Calculated properties

transition-state theory on RPBE with r²SCAN+rVV10's prefactor run on isolated Ru adatom on Cu(111) with 25% Ir in the top layer (remark: not checked against measurements; the added element's arrangement is assumed; the prefactor is assumed, and may be tenfold off) finished: single-path rate of place exchange between adatom and surface atom at 25 °C = 0.0039 s⁻¹, single-path rate of place exchange between adatom and surface atom at 100 °C = 3.5 s⁻¹, single-path rate of place exchange between adatom and surface atom at 250 °C = 8100 s⁻¹, single-path rate of place exchange between adatom and surface atom at 400 °C = 600000 s⁻¹
transition-state theory on RPBE with PBEsol's prefactor run on Mo adatom (single) on Mo(110), top layer Mo_3Co in composition (remark: not checked against measurements; the added element's arrangement is assumed; the prefactor is assumed, and may be tenfold off) finished: single-path rate of place exchange between adatom and surface atom at 25 °C = 1.7e-05 s⁻¹, single-path rate of place exchange between adatom and surface atom at 100 °C = 0.049 s⁻¹, single-path rate of place exchange between adatom and surface atom at 250 °C = 430 s⁻¹, single-path rate of place exchange between adatom and surface atom at 400 °C = 67000 s⁻¹